- cubic CaRuO3 (Pm-3m): PBEsol DOS near E_F (about ±0.2 eV) 0.573 states/eV per atom, spin polarisation near the Fermi level 9.13 %, max. atomic spin moment m_s 1.008 μ_B
- cubic InAlO₃ (Pm3̄m): RPBE DOS near E_F (about ±0.2 eV) 0.268 states/eV per atom
- Sb2OTe2 (P4/nmm): MS2 (remark: doubtful) DOS near E_F (about ±0.2 eV) 0.072 states/eV per atom
- cubic ScAg₂Mg (Fm3̄m), -3.6% biaxial strain in the (110) plane: WC DOS near E_F (about ±0.2 eV) 0.654 states/eV per atom, average v_F 5.073 10⁵ m/s
- trigonal Sc₃Si₂Cl (P3̄m1): PBEsol DOS near E_F (about ±0.2 eV) 0.358 states/eV per atom
- ZrTi2VC4 (Pmmm): r²SCAN DOS near E_F (about ±0.2 eV) 0.294 states/eV per atom
- rhombohedral Hf₃N₂ (R3m), +1.6% biaxial strain in the (10-10) plane: PBE DOS near E_F (about ±0.2 eV) 0.548 states/eV per atom, energy difference ΔE with respect to the unstrained lattice 8.125 meV per atom, avg. in-plane stress (+ = tension) 6.021 GPa
- tetragonal Nb₂W₂Mo (I4/mmm), +4.5% biaxial strain in the (001) plane: LDA DOS near E_F (about ±0.2 eV) 0.595 states/eV per atom, energy difference ΔE with respect to the unstrained lattice 92.13 meV per atom, avg. in-plane stress (+ = tension) 19.22 GPa